First-principles data

tantalum niobium nitride TaNb2N3 (Amm2, no. 38), (0 1 0)-oriented surface, t_film = 8.9 Å; r2SCAN meta-GGA; near-Fermi-level density of states (DOS, window half-width ≈ 0.2 eV) 0.493 states/eV per atom
InSbTe3 (R3m), sheet, 3 layers; DFT-LDA (remark: doubtful); near-Fermi-level density of states (DOS, window half-width ≈ 0.2 eV) 0.150 states/eV per atom